intermetallic Re3Tc in P63/mmc
functional: r2SCAN
V/N: 14.6 Å^3/atom

BeAl2VO6 in Pna21
functional: r2SCAN+U
formation energy from the elements: -3.05 eV per atom

Mn2Sb2O7 in Fd-3m
functional: r2SCAN+U
largest site-resolved magnetic moment: 4.31 Bohr magnetons
Js: 0.00 T
energy of the lowest non-ferromagnetic order relative to the ferromagnetic state: -5 meV per magnetic atom

cesium niobium fluoride CsNbF6 in R-3
functional: r2SCAN
formation energy from the elements: -3.43 eV per atom

intermetallic VOs8 in I4/mmm
functional: r2SCAN
calculated electronic band gap: 0.00 eV

libethenite-type Zn2(PO4)(OH)
functional: r2SCAN+rVV10
calculated Eg^dir: 3.96 eV

KFeF3 in Cmmm
functional: r2SCAN+U fit to orders, Monte Carlo
Néel point from a spin-model fit to magnetic orders: 116 K
measured: KFeF3 (cubic perovskite): Néel temperature = 115 K

CdGa4Sb4S in R3m
functional: r2SCAN+rVV10
V/N: 27.8 Å^3/atom

K2MnOF4 in P4/mmm
functional: r2SCANh
calculated electronic band gap: 2.97 eV

bismuth hafnium tantalum sulfide BiHfTaS6 in R3
functional: r2SCAN
crystal density: 5.76 g/cm³
E_compound − E_competing phases: 18 meV atom⁻¹
atomization energy per atom: 4.93 eV per atom

lead zirconium fluoride PbZrF6 in Fm-3m
functional: PBE
formation energy from the elements: -3.25 eV per atom

rubidium molybdenum bromide RbMoBr6 in R-3m
functional: r2SCAN+rVV10
V/N: 31.6 Å^3/atom

cubic perovskite CsTaO3
functional: r2SCAN+rVV10
calculated electronic band gap: 2.26 eV

lanthanum titanium oxide La4Ti3O12 in R-3
functional: r2SCAN
K0: 165 GPa

intermetallic LiGd6ZnAl2 in Cmm2
functional: PBE
calculated electronic band gap: 0.00 eV

hexagonal NbB2, treated as non-magnetic
functional: r2SCAN
crystal density: 6.87 g/cm³
atomization energy per atom: 7.03 eV per atom
DOS at EF: 0.33 per eV per atom
measured: NbB2 (P6/mmm): cohesive energy = 480.3 kcal/mol (derived from the formation enthalpy); NbB2 (hexagonal, P6/mmm): density = 6.98 g/cm³

V2Mo3Zn8Al7 in I4/mmm
functional: r2SCAN
shear modulus μ: 96 GPa
modulus of elasticity in tension: 235 GPa

intermetallic AcIn3 in Pm-3m
functional: r2SCAN
K0: 49 GPa

rhodium actinium nitride RhAcN in P4/mmm, element: H
functional: r2SCAN
mean binding energy of the H atoms taken up on filling: 0.32 eV

CoSn in P6/mmm
functional: PBE
formation energy from the elements: -0.09 eV per atom
measured: formation enthalpy = -7 kcal/mol (298 K)

rubidium iridium oxide RbIrO2 in R-3m
functional: r2SCAN
crystal density: 9.32 g/cm³
E_compound − E_competing phases: 103 meV atom⁻¹
atomization energy per atom: 4.42 eV per atom

Al3BO6 in P-1
functional: r2SCAN
crystal density: 3.80 g/cm³
E_compound − E_competing phases: 138 meV atom⁻¹
atomization energy per atom: 6.41 eV per atom

chromium fluoride CrF2 in P4/nbm
functional: PBE
formation energy from the elements: -2.21 eV per atom
measured: CrF2 (P21/c): formation enthalpy = -181 kcal/mol (single crystal, 298 K)

silver copper manganese oxide AgCuMnO4 in P2/m
functional: r2SCAN+U
formation energy from the elements: -1.10 eV per atom

yttrium iridium arsenide YIrAs in Pnma
functional: r2SCAN
crystal density: 10.51 g/cm³
E_compound − E_competing phases: 110 meV atom⁻¹
atomization energy per atom: 5.81 eV per atom
DOS at EF: 0.43 per eV per atom

potassium copper fluoride KCu2F6 in I41md
functional: r2SCAN
largest site-resolved magnetic moment: 0.98 Bohr magnetons
Js: 0.00 T
absolute spin polarisation at the Fermi level: 0.0 %
energy of the lowest non-ferromagnetic order relative to the ferromagnetic state: -49.6 meV per magnetic atom

KAuO in I4/mmm
functional: r2SCAN
formation energy from the elements: -0.96 eV per atom

potassium nickel fluoride KNiF4 in P4/mmm
functional: r2SCAN+U
calculated electronic band gap: 0.00 eV

Mg(IO3)2 in P21
functional: r2SCAN
crystal density: 4.62 g/cm³
E_compound − E_competing phases: -116 meV atom⁻¹
atomization energy per atom: 3.34 eV per atom

H4P2O3 in C2
functional: r2SCAN+D4
crystal density: 1.81 g/cm³
E_compound − E_competing phases: 125 meV atom⁻¹

Sr2FeO3Cl in P4/nmm
functional: r2SCAN
crystal density: 4.73 g/cm³
E_compound − E_competing phases: -30 meV atom⁻¹
atomization energy per atom: 5.21 eV per atom

magnesium gold antimonide MgAu7Sb in Amm2
functional: the learned potential PET-MAD, at its own relaxed structure and not DFT's
volume V after geometry optimisation with a machine-learned force field: 19.31 Å^3/atom
formation energy from a machine learning potential at its own optimized geometries: -0.145 eV per atom
machine-learned force field energy above the hull of competing phases at MLFF-optimised geometries: 44 meV atom⁻¹